formula & space group & system & functional & result \\
\hline
orthorhombic AgLa$_2$Si$_3$ & No. 69 & - & AM05 & density of states within about 0.4 eV of the Fermi energy 0.422 states/eV per atom \\
tetragonal Pd$_2$Zr$_3$Hf & No. 99 & Zn$_{\mathrm{Pd}}$ center (next to 8 Zr), 1 in 8 & DFT-PBEsol & density of states within about 0.4 eV of the Fermi energy 0.716 states/eV per atom \\
monoclinic Ga$_2$In$_3$Te$_5$ & No. 12 & Sb$_{\mathrm{In}}$ center (site 1 of 2), 11.1% Sb & r²SCAN+SOC & density of states within about 0.4 eV of the Fermi energy 0.398 states/eV per atom \\
YMnPt$_{6}$ & P4/mmm, tetragonal & neutral Mn vacancy defect, 32-atom cell & DFT-HSE06 & density of states within about 0.4 eV of the Fermi energy 0.559 states/eV per atom; spin polarisation of the electronic states near the Fermi level 3.14 %; total magnetic moment per cell 17.03 μB; highest spin magnetic moment among all atomic sites 4.374 μB \\